Calculated properties

PET-OMat-S (machine-learned potential) gives Al3CuNi2 in Cmmm (remark: without LO-TO splitting) a top optical phonon of 330 cm-1.
optB88-vdW predicts that ordered Al0.5In1.5S2Se in Cm has an energy of mixing from In2S2Se and Al2S2Se in the I41md structure of -3.321 meV/atom.
DFT (LDA) predicts that rhombohedral AlBiO3 in R3c has a volume of 10.8 Å³/atom.
DFT-HSE06 gives SiV5 in Cmmm a volume of 12.8 Å³/atom.
DFT (LDA) predicts that AgHfNb in P4/nmm (remark: doubtful: it includes the strain energy of another functional's geometry) has an energy of formation of -0.10 eV/atom.
DFT-r2SCAN gives AlCuPdRh in F-43m (at 3 GPa) a volume of 13.0 Å³/atom.
DFT-PBEsol gives BaCdGaPd in R3m a density of states within about 0.2 eV of the Fermi level of 0.605 states/eV per atom and a mean Fermi velocity of 4.792 10⁵ m/s.
PET-OMat-S (machine-learned potential) predicts that FeZn3Te4 in P-42m has an energy of formation of -0.28 eV/atom.
PET-OMat-S (machine-learned potential) predicts that BeCd3S2Se2 in R3m has a bulk modulus of 53 GPa.
DFT-HSE06 predicts that AlCaSr2 in P4mm (remark: doubtful) has a mean Fermi velocity of 3.839 10⁵ m/s.
optB86b-vdW predicts that Cu2NiZn in P4/mmm has a density of states within about 0.2 eV of the Fermi level of 0.283 states/eV per atom and a mean Fermi velocity of 6.582 10⁵ m/s.
DFT-PBEsol predicts that MgAuAs in P63mc has an energy of formation of -0.35 eV/atom.
DFT-HSE06 gives BrClIRb in R3m (remark: doubtful: it includes the strain energy of another functional's geometry) an energy of mixing from RbIBr2 and RbICl2 in the R-3m structure of 3.124 meV/atom.
DFT-PBEsol predicts that Al3Ti2 in Fdd2 has a density of states within about 0.2 eV of the Fermi level of 0.578 states/eV per atom, a shear modulus (Hill average) of 78.07 GPa, a Young's modulus (Hill average) of 191.1 GPa, a Poisson's ratio (Hill average) of 0.224, a longitudinal speed of sound in a polycrystal of 7.692 km/s and a transverse speed of sound in a polycrystal of 4.589 km/s.
DFT-r2SCAN predicts that NbNi in P4/mmm has a bulk modulus of 204 GPa.
DFT (LDA) predicts that Fe6ZnSi in P4/mmm (remark: doubtful: it relaxed to a cell whose proportions differ from the given one's by over 8%) has a calculated band gap of 0.00 eV.
HSE06+D3 predicts that TeS2 in C2 (+2.25% shear strain between [001] and [010]) has a mean distance to the nearest neighbour of 2.176 Å, a shortest distance from Te to its first shell of neighbours of 2.418 Å and a longest distance from Te to its first shell of neighbours of 2.419 Å.
DFT-PBEsol predicts that AgAlMo2Ru4 in R-3m (-3.6% uniaxial strain along [0001]) (remark: without LO-TO splitting) has a top optical phonon of 405 cm-1.
HISS predicts that ordered Mn3In0.5Ga0.5C in Fm-3m has a density of states within about 0.2 eV of the Fermi level of 0.118 states/eV per atom, a spin polarisation near the Fermi level of 78.77 % and a largest spin moment on one atom of 3.991 μB.
DFT-r2SCAN gives ordered LiCl0.5Br0.5 in P-4m2 a volume of 22.6 Å³/atom.
DFT-PBEsol gives InIr3 in I4/mmm a bulk modulus of 282 GPa.
HISS gives C2Hf3MoSi2 in P3m1 a calculated band gap of 0.00 eV.
DFT-HSE06 predicts that CaYGe2 in Amm2 (on the lattice of CaYSi2) has a density of states within about 0.2 eV of the Fermi level of 0.422 states/eV per atom and a mean Fermi velocity of 4.603 10⁵ m/s.
DFT (LDA) gives Al2GaPSb2 in P3m1 (remark: doubtful: it includes the strain energy of another functional's geometry) an energy of formation of -0.17 eV/atom.